DFT results

rVV10 run on lead(II) oxide (PbO) (#87), strained +3.6% in shear between [100] and [001] finished: elastic strain energy = 0.540 meV/atom, shearing stress (τ) = 0.207 GPa
MACE-MPA-0+D3(BJ) (machine-learned potential) run on PbTiF6 (#225), uniaxially strained by +1.5% along [001] finished: elastic strain energy = 1.641 meV/atom, axial stress under uniaxial loading (tensile positive) = 1.614 GPa
DFT (LDA) run on Ca2MgPAs (#36), +1.6% biaxial strain parallel to (010) finished: elastic strain energy = 3.712 meV/atom, mean in-plane stress σ∥ (positive = tensile) = 1.618 GPa
r2SCAN+D3(BJ) run on chalcostibite CuSbS2 (Pnma), +2.4% uniaxial strain along [100] finished: elastic strain energy = 3.730 meV/atom, axial stress under uniaxial loading (tensile positive) = 2.418 GPa
DFT (LDA) run on Ba3Sb2O8 (#166), +2.4% biaxial strain parallel to (0001) finished: elastic strain energy = 5.578 meV/atom, mean in-plane stress σ∥ (positive = tensile) = 2.362 GPa
DFT-r2SCAN run on cadmium gallate (CdGa2O4) (#111), ε_biax = +2.4% in the (001) plane, all other strains zero finished: elastic strain energy = 10.95 meV/atom, mean in-plane stress σ∥ (positive = tensile) = 4.993 GPa
DFT-HSE06 run on Sn6STe5 (#164), -4.5% biaxial strain parallel to (10-10) (remark: doubtful) finished: elastic strain energy = 32.37 meV/atom
rigid-ion Morse (force field) run on MgAl2O4 spinel (Fd-3m), -2.4% biaxial strain in the (111) plane, other dimensions held finished: elastic strain energy = 17.93 meV/atom, mean in-plane stress σ∥ (positive = tensile) = -13.44 GPa
MACE-MPA-0 (machine-learned potential) run on CsRbLi2Zn2O4 (#21), +2% axial strain along [001] at fixed cross-section finished: elastic strain energy = 1.825 meV/atom, axial stress under uniaxial loading (tensile positive) = 1.868 GPa
DFT-r2SCAN run on Cs4ZnP2 (#166), -1.6% biaxial strain parallel to (0001) finished: elastic strain energy = 2.347 meV/atom, mean in-plane stress σ∥ (positive = tensile) = -0.560 GPa
r2SCAN+SOC run on Fr2AsCl5 (I4mm), +1.5% biaxial strain in the (001) plane finished: elastic strain energy = 0.685 meV/atom, mean in-plane stress σ∥ (positive = tensile) = 0.197 GPa
DFT-PBEsol run on zinc-blende mercury selenide, ε_biax = +2% in the (110) plane, all other strains zero finished: elastic strain energy = 7.888 meV/atom, mean in-plane stress σ∥ (positive = tensile) = 2.105 GPa
DFT-PBEsol run on LiSrP (#187), +2.4% biaxial strain parallel to (11-20) finished: elastic strain energy = 7.843 meV/atom, mean in-plane stress σ∥ (positive = tensile) = 2.282 GPa
Stillinger-Weber (force field) run on greenockite (cadmium sulfide), +4.5% biaxial strain parallel to (0001) finished: elastic strain energy = 40.22 meV/atom, mean in-plane stress σ∥ (positive = tensile) = 5.427 GPa
PET-OMat-S (machine-learned potential) run on Y4Au3Li (#123), +2.4% biaxial strain parallel to (001) finished: elastic strain energy = 7.440 meV/atom, mean in-plane stress σ∥ (positive = tensile) = 2.150 GPa
DFT-PBEsol run on scandium vanadate (ScVO4) (#13), uniaxially strained by -0.8% along [010] finished: elastic strain energy = 0.269 meV/atom, axial stress under uniaxial loading (tensile positive) = -1.064 GPa
MS-B86bl run on silicon (Si) (#206), strained +3.6% in shear between [001] and [110] finished: elastic strain energy = 5.188 meV/atom, shearing stress (τ) = 2.544 GPa
DFT-PBEsol run on černýite (copper cadmium tin sulfide), uniaxially strained by -1.2% along [001] finished: elastic strain energy = 0.401 meV/atom, axial stress under uniaxial loading (tensile positive) = -0.518 GPa
vdW-DF2 run on w-aluminum nitride, ε_biax = -2.4% in the (11-20) plane, all other strains zero finished: elastic strain energy = 18.08 meV/atom, mean in-plane stress σ∥ (positive = tensile) = -11.29 GPa
PET-OMAD-S+D3(BJ) (machine-learned potential) run on CuHg2GaTe3S (#8), +2.4% biaxial strain parallel to (001) finished: elastic strain energy = 4.060 meV/atom, mean in-plane stress σ∥ (positive = tensile) = 0.971 GPa
DFT-r2SCAN run on stannite Cu2ZnSiTe4, -1.2% biaxial strain parallel to (100) finished: elastic strain energy = 1.883 meV/atom, mean in-plane stress σ∥ (positive = tensile) = -0.957 GPa
PBEsol+D3 run on chalcopyrite CuBS2, +4.5% axial strain along [001] at fixed cross-section finished: elastic strain energy = 15.43 meV/atom, axial stress under uniaxial loading (tensile positive) = 7.824 GPa
MS2 run on zinc-blende SiGe (F-43m), -1.2% biaxial strain in the (110) plane finished: elastic strain energy = 4.191 meV/atom, mean in-plane stress σ∥ (positive = tensile) = -2.513 GPa
DFT-r2SCAN run on Li2TlAsI6 (R-3), +2% uniaxial strain along [0001] finished: elastic strain energy = 0.574 meV/atom, axial stress under uniaxial loading (tensile positive) = 0.242 GPa
r2SCAN+D3(BJ) run on Ca3Sb2S4Te2 (#166), -1.5% biaxial strain parallel to (0001) finished: elastic strain energy = 3.873 meV/atom, mean in-plane stress σ∥ (positive = tensile) = -1.612 GPa
r2SCAN-L run on ScAlN2 (R-3m), +1% biaxial strain in the (0001) plane finished: elastic strain energy = 3.039 meV/atom, mean in-plane stress σ∥ (positive = tensile) = 5.570 GPa
DFT-PBEsol run on AgMg2GaO4 (#121), strained +1.12% in shear between [001] and [100] finished: elastic strain energy = 0.246 meV/atom, shearing stress (τ) = 0.559 GPa
DFT-PBEsol run on RbKBr2F2 (Cmcm), -1.5% biaxial strain in the (100) plane finished: elastic strain energy = 2.051 meV/atom, mean in-plane stress σ∥ (positive = tensile) = -0.911 GPa
DFT-PBEsol run on BaHfP2O8 (#12), uniaxially strained by -0.75% along [001] finished: elastic strain energy = 0.235 meV/atom, axial stress under uniaxial loading (tensile positive) = -0.692 GPa
DFT-r2SCAN run on SrHgSi (#194), +2.4% axial strain along [0001] at fixed cross-section finished: elastic strain energy = 3.197 meV/atom, axial stress under uniaxial loading (tensile positive) = 1.610 GPa
DFT-PBEsol run on zinc-blende MgSe (F-43m), -1.6% biaxial strain in the (001) plane finished: elastic strain energy = 1.823 meV/atom, mean in-plane stress σ∥ (positive = tensile) = -0.700 GPa
PET-OMAD-S (machine-learned potential) run on Al4N3P (#6), +1.5% biaxial strain parallel to (001) finished: elastic strain energy = 4.721 meV/atom, mean in-plane stress σ∥ (positive = tensile) = 4.027 GPa